* interstitial H near the SiO2/Si0.75Ge0.25(001) interface, with Si0.75Ge0.25 strained to match Si, depth 8.3 Å in Si0.75Ge0.25 from interface 1, 1 Ge + 1 Si neighbours for q = +1, 1 Si for q = -1: HSE06 (remark: one site in one model) total spin magnetic moment (q = +1) 0.00 μB, nearest-neighbor distance of the H atom, to Si, charge state +1 1.57 Å, IAO atomic charge of H for the defect in charge state +1 -0.11 e
* an O vacancy with 2 N in place of 2 O beside it near the interface of amorphous Al2O3 on amorphous InGaZnO4, 5.1 Å into the amorphous Al2O3 from interface 1: HSE06 (remark: one site in one model) total spin magnetic moment (q = +2) 0.00 μB
* a Si vacancy near the interface of SiO2 on Si(001) (model 3), 8.8 Å into the Si from interface 2, at a site bonded to 4 Si: HSE06 (remark: one site in one model) total spin magnetic moment (q = 0) 0.00 μB, nearest Si–Si spacing across the vacancy for q = 0 2.87 Å
* an extra Cu atom in amorphous SiOₓ with x = 1.75, charge +2, mean over cells' lowest sites: r²SCAN (remark: the glass is a bond-switching model; charge or spin leaves the guest in some cells) net magnetic moment (spin) 1 μB
* substitutional Nb–Te vacancy complex, with Nb at the Mo site, in freestanding monolayer 2H-MoTe2: HSE06 (remark: may be a broken-symmetry spin state; such sites, shapes and spins missed their lab check) total spin magnetisation (q = -2) 1 μB
* Ga dangling bond (backed by three As) with added H near the interface of HfO2 on GaAs(110), 0.9 Å into the GaAs from interface 1, its upper (110) face against HfO2: HSE06 (remark: one site in one model) total spin magnetic moment (q = -2) 0.00 μB
* H_i near the Al2O3/Al0.25Ga0.75N(0001) interface, 5.0 Å into the Al0.25Ga0.75N from interface 2, the N face, (000-1), of Al0.25Ga0.75N against Al2O3, bonded to 1 Ga + 1 N at charge +1, bonded to 1 Al + 2 Ga at charge -1: HSE06 (remark: one site in one model) total spin magnetic moment (q = -1) 0.00 μB, nearest-neighbor distance of the H atom, to Al, charge state -1 1.733 Å, IAO atomic charge of H for the defect in charge state -1 -0.27 e
* Cl-for-S substitution in suspended single-layer SnS with puckered (phosphorene-like) structure: HSE06 (remark: such sites, shapes and spins missed their lab check) total spin magnetisation (q = +1) 0.0 μB, shortest Cl–Sn interatomic distance at charge +1 2.62 Å, Bader charge on Cl (q = +1) -0.71 e, total spin magnetisation (q = 0) 1 μB, shortest Cl–Sn interatomic distance at charge 0 2.59 Å, Bader charge on Cl (q = 0) -0.71 e
* N dangling bond (backed by three Ga) with O in place of the N near the interface of Al2SiO5 on GaN(0001), interface 2 (Al2SiO5 on N-polar GaN(000-1)), 1.2 Å into the GaN: HSE06 (remark: one site in one model) total spin magnetic moment (q = 0) 0.00 μB, nearest-neighbor distance of the O atom, to Ga, charge state 0 1.898 Å, IAO atomic charge of O for the defect in charge state 0 -0.74 e
* near-interfacial oxygen vacancy in the Al2O3/GaN(0001) system, Al2O3/GaN interface #2 (N-polar, (000-1)), 2.9 Å on the amorphous Al2O3 side, bonded to 3 Al: HSE06 (remark: one site in one model) total spin magnetic moment (q = +1) 1 μB, nearest Al–Al spacing across the vacancy for q = +1 2.83 Å, maximum Hirshfeld spin moment on a single atom (Al), charge state +1 0.33 μB
* substitutional sulfur on the molybdenum sublattice of an unsupported 2H-MoS2 monolayer at 2% tensile biaxial strain: HSE06 (remark: such sites, shapes and spins missed their lab check) total spin magnetisation (q = +1) 1 μB, total spin magnetisation (q = 0) 0.0 μB, total spin magnetisation (q = -1) 1 μB
* Ge on Ga's site with added H near the interface of amorphous Al2O3 on amorphous InGa3Zn2O8, 2.1 Å into the amorphous InGa3Zn2O8 from interface 1: HSE06 (remark: one site in one model) total spin magnetic moment (q = +2) 0.00 μB
* N on O's site with added H near the interface of amorphous HfO2 on amorphous InGaZn4O7, 6.7 Å into the amorphous InGaZn4O7 from interface 1: HSE06 (remark: one site in one model; the passivant doesn't stay bonded at the defect; its depth differs with its charge) total spin magnetic moment (q = +2) 0.00 μB
* an N dangling bond (backed by two Si) near the interface of Si4O5N2 on Si(001), 3.7 Å into the amorphous Si4O5N2 from interface 2: HSE06 (remark: one site in one model) total spin magnetic moment (q = -1) 0.00 μB, nearest-neighbor distance of the N atom, to Si, charge state -1 1.63 Å, IAO atomic charge of N for the defect in charge state -1 -1.20 e
* Nb_Hf in free-standing monolayer 1T-HfS2: HSE06 (remark: such sites, shapes and spins missed their lab check) total spin magnetisation (q = -1) 2 μB, shortest Nb–S interatomic distance at charge -1 2.55 Å, Bader charge on Nb (q = -1) 1.74 e, total spin magnetisation (q = -2) 3 μB, shortest Nb–S interatomic distance at charge -2 2.58 Å, Bader charge on Nb (q = -2) 1.57 e
* missing oxygen atom near the interface of o-Hf0.5Zr0.5O2(100) on a-SiO2, interface 2, 4.5 Å deep in orthorhombic Hf0.5Zr0.5O2, 1 bonds to Hf and 2 to Zr: HSE06 (remark: one site in one model) total spin magnetic moment (q = +2) 0.00 μB, minimum cross-vacancy Hf-Zr distance, q = +2 3.80 Å
* an O vacancy with added S near the interface of amorphous HfO2 on amorphous InGaZnO4, 0.8 Å into the amorphous InGaZnO4 from interface 1: HSE06 (remark: one site in one model) total spin magnetic moment (q = +3) 1 μB, nearest-neighbor distance of the S atom, to O, charge state +3 1.605 Å, IAO atomic charge of S for the defect in charge state +3 0.39 e, maximum Hirshfeld spin moment on a single atom (S), charge state +3 0.52 μB
* H_i near the a-HfO2/a-In2O3 interface, depth of 6.8 Å in amorphous In2O3 from interface 2, 1 O neighbor(s) in charge state +1, 2 In neighbor(s) in charge state -1: HSE06 (remark: one site in one model) total spin magnetic moment (q = +1) 0.00 μB, nearest-neighbor distance of the H atom, to O, charge state +1 0.969 Å, IAO atomic charge of H for the defect in charge state +1 0.36 e
* V_O + N near the interface of a-SiO2 on a-InGaZnO4 (model 2), 1.7 angstroms inside the SiO2 (amorphous) from interface 1: HSE06 (remark: one site in one model) total spin magnetic moment (q = +2) 1 μB, nearest-neighbor distance of the N atom, to O, charge state +2 1.32 Å, IAO atomic charge of N for the defect in charge state +2 -0.31 e, maximum Hirshfeld spin moment on a single atom (N), charge state +2 0.56 μB
* As on Ga's site with added H near the interface of Al2O3 on As-terminated In0.5Ga0.5As(001), top interface Al2O3/In0.5Ga0.5As(001) with As termination, no. 1, 8.3 Å on the In0.5Ga0.5As side: HSE06 (remark: one site in one model) total spin magnetic moment (q = 0) 1 μB, maximum Hirshfeld spin moment on a single atom (As), charge state 0 0.18 μB
* an O vacancy with added H near the interface of amorphous HfO2 on amorphous In3GaZn2O8, 0.1 Å into the amorphous HfO2 from interface 1: HSE06 (remark: one site in one model; the passivant doesn't stay bonded at the defect) total spin magnetic moment (q = +1) 0.00 μB, nearest-neighbor distance of the H atom, to O, charge state +1 0.964 Å, IAO atomic charge of H for the defect in charge state +1 0.35 e
* V_Mo–H_ad complex (V = vanadium) in free-standing ML 2H-MoSe2: HSE06 (remark: the same atoms are lower as another defect; such sites, shapes and spins missed their lab check) total spin magnetisation (q = 0) 0.0 μB, shortest V–H interatomic distance at charge 0 1.76 Å, Bader charge on V (q = 0) 1.28 e, shortest H–Se interatomic distance at charge 0 1.66 Å, Bader charge on H (q = 0) -0.07 e, total spin magnetisation (q = -1) 1 μB
* Pb on Sn's site in free-standing monolayer 1T-SnS2: HSE06 (remark: such sites, shapes and spins missed their lab check) total spin magnetisation (q = -2) 0.0 μB, shortest Pb–S interatomic distance at charge -2 2.86 Å, Bader charge on Pb (q = -2) 1.08 e
* O-site N complexed with added H near the boundary between amorphous Al2O3 and the (001) face of bixbyite In2O3, 7.2 Å from interface 1, on the bixbyite In2O3 side: HSE06 (remark: one site in one model; the passivant doesn't stay bonded at the defect) total spin magnetic moment (q = +3) 1 μB, maximum Hirshfeld spin moment on a single atom (N), charge state +3 0.56 μB